nickel monoaluminide (NiAl) (Pm3̄m), randomly placed W atoms on Al sites, 11.8 defects per 100 lattice sites, i.e. 24% of the Al sublattice, static lattice, directionally averaged / PBEsol + Kubo-Greenwood / residual resistivity 127 μΩ cm / residual resistivity per defect concentration 11 μΩ cm per % of sites
copper dialuminide (CuAl₂) (I4/mcm), randomly placed Cl atoms on Al sites, 11.9 defects per 100 lattice sites, i.e. 18% of the Al sublattice, static lattice, directionally averaged / LDA + Kubo-Greenwood on PBEsol geometries (remark: the lattice partly rebuilt itself on relaxing; a cell changed shape, which a film might not allow) / residual resistivity 112 μΩ cm / residual resistivity per defect concentration 9.4 μΩ cm per % of sites